DFT results

HSE gives Dy5Si2BO13 [Pm, No. 6] (remark: 4f levels left out) a calculated least direct gap of 6.28 eV and a calculated band gap with spin-orbit coupling of 6.24 eV.